SnSi₃ (P3m1), +1.2% uniaxial strain along [1-100]
functional: DFT (PBEsol)
strain energy: 1.052 meV/atom
σ (uniaxial, tension positive): 1.353 GPa